Calculated properties

HfZn12 (I4/mmm) by r²SCAN -> bare conduction-electron plasma energy Ep 5.52 eV, minimum unscreened plasma energy over polarizations 5.12 eV, lowest plasmon frequency 12.93 eV, percentage of solar radiation absorbed by an opaque slab 37 %, visible light transmittance of a 10 nm film 12 %, width of the energy range where the principal components of Re ε differ in sign 0.00 eV
Ag5In2F12 (C2/m) by r²SCAN shifted to the HSE06 gap -> refractive index along the b axis at 589 nm 1.46, refractive index at 589 nm at 26° to the c axis 1.79, refractive index at 589 nm for light polarized at 28° to a 4.80
K5NbO4Cl2 (Amm2) by r²SCAN -> m*h,∥c 1.8 m0, m*h,a 15 m0
GdPdSn (Pnma) by r²SCAN -> bulk resistivity times mean free path along the axis where the product is largest 30.0 ×10⁻¹⁶ Ω m²